Formula, Functional, Result
"S-on-Ge substitutional defect with 5 Ti and 1 Ge neighbours in the amorphous Ti0.50(Si,Ge)0.50 overlayer on Si0.5Ge0.5 (contact sample 13, site 1)", "PET-MAD (a learned potential, unrelaxed)", segregation energy ΔE_seg vs. bulk -2.24 eV
"In substituting for Si in plane 4 (site 6, 4 Si neighbors) at the a-Ti0.50Si0.50/Si interface, wide sample 8", "HSE06 (VASP, unrelaxed)", segregation energy ΔE_seg vs. bulk -0.859 eV; ΦBn shift 0.285 eV
"a-Ti0.50(Si,Ge)0.50/Si0.5Ge0.5 interface model 1 with Ga_Ge in plane 4 (site 4, first shell of 2 Ge and 2 Si)", "PET-MAD (a learned potential, unrelaxed)", segregation energy ΔE_seg vs. bulk -0.0782 eV
"As for Si in the film (site 4, with 6 Ti and 2 Si as neighbours) at a contact of amorphous Ti0.50Si0.50 on Si, sample 15", "r2SCAN (VASP, relaxed)", segregation energy ΔE_seg vs. bulk -1.39 eV; ΦBn shift -0.0938 eV; excess volume introduced by the dopant 3.97 Å^3